Task: estimate the r²SCAN+D3(BJ)-ATM result for VBi$_{2}$SbO$_{8}$ [I-4, no. 82].
Answer: calculated direct band gap 2.704 eV

Q: What does DFT-HSE06 give for LaAsO4 [I41/amd] (on the lattice of InAsO4)?
A: The calculated direct band gap is 7.306 eV.

Task: estimate the DFT-r2SCAN result for Ga$_{4}$CO$_{4}$ [I-4, no. 82].
Answer: calculated direct band gap 2.606 eV

Task: estimate the HSEsol result for Zn$_{3}$Hg$_{3}$S$_{4}$Se$_{2}$ [P3m1, no. 156].
Answer: calculated direct band gap 1.115 eV